{"formula": "In7AlAs8", "sg": "F-43m", "xc": "HSE06 with spin-orbit coupling where it matters, at 300 K", "density-of-states mass of the holes in HSE06 [mₑ]": 0.74}
{"formula": "HfTiN2", "sg": "R-3m", "case": "(10-14) surface", "xc": "DFT-r2SCAN", "surface energy [J/m²]": 1.56}
{"formula": "AgCu2AsS4", "sg": "Pmn21", "xc": "DFT-r2SCAN", "electrons' distance to the next band at their edge [eV]": 0.48, "holes' least distance to the next band, among the states near their edge [eV]": 0.00, "hole mass in the lightest direction [mₑ]": 0.96, "hole mass in the heaviest direction [mₑ]": 1.49, "distance from the holes' edge to the other spin's [eV]": 0.00, "holes' distance to the next band at their edge [eV]": 0.01}
{"formula": "As1 N3 Th3", "sg": "R3̄, rhombohedral", "xc": "HSE06 with spin-orbit coupling where it matters, averaged at 300 K, over all directions", "mean hole mass in HSE06 [mₑ]": 1.97}
{"formula": "Gd3AlC", "sg": "Pm-3m", "xc": "DFT-r2SCAN", "formation energy [eV per atom]": -0.39}
{"formula": "Al2 Si2 Y1", "sg": "P3̄m1, trigonal", "case": "(101̄3) face", "xc": "DFT-r2SCAN", "surface energy [J/m²]": 0.89}
{"formula": "As1 Hg1 Li1 O4", "sg": "I4̄, tetragonal", "xc": "DFT-r2SCAN", "mass that the first step gives off as O2 [%]": 2.3}
{"formula": "Sr2OCl2", "sg": "Ibam", "xc": "r²SCAN+rVV10", "volume [Å³ per atom]": 24.4}
{"formula": "Mg1 Te3 Zn2", "sg": "Cc, monoclinic", "case": "Cu at an interstitial site", "xc": "the study of a defect (r²SCAN+rVV10, against HSE06's band edges)", "defect's formation energy in mid-gap, under the growth that favours it [eV]": 1.49, "interstitial's formation energy in mid-gap, from its element [eV]": 1.49}
{"formula": "Dy1 Pt3 Si2", "sg": "C2/m, monoclinic", "case": "(1 0 0) face", "xc": "DFT-r2SCAN", "surface energy [J/m²]": 1.52}
{"formula": "Pd2 Th1 Y1", "sg": "Pmc2₁, orthorhombic", "xc": "DFT-r2SCAN", "formation energy [eV per atom]": -0.86}
{"formula": "A15 Zr₃Au", "sg": "Pm3̄n, cubic", "case": "(2 1 0) face", "xc": "DFT-r2SCAN", "surface energy [J/m²]": 1.91}
{"formula": "Fe4 Ni1", "sg": "Fmmm, orthorhombic", "case": "(0 0 1) face", "xc": "BEEF-vdW, on RPBE's structures", "adsorption energy of O by BEEF-vdW [eV]": -0.88}
{"formula": "Ba2 S8 Zr3", "sg": "C2/m, monoclinic", "case": "(3 1 1̄) face", "xc": "r²SCAN+rVV10", "surface energy [J/m²]": 0.48}
{"formula": "Ge1 Ta1 Tm1", "sg": "P4/nmm, tetragonal", "xc": "DFT-r2SCAN", "shear modulus [GPa]": 62, "Young's modulus [GPa]": 160}
{"formula": "Ba3 N1 Sn1", "sg": "Imma, orthorhombic", "xc": "DFT-r2SCAN", "formation energy [eV per atom]": -0.68}